AlGaSTeSe in P1, triclinic / PET-OMAD-S (machine-learned potential) / energy relative to the P1 ordering with 71% unlike pairs 7.891 meV atom⁻¹
SnAg2GeSi2P6 in P1, triclinic, P1 ordered phase, 43% dissimilar pairs / DFT-HSE06 (remark: doubtful: it includes the strain energy of another functional's geometry) / energy relative to the P1 ordering with 71% unlike pairs -3.369 meV atom⁻¹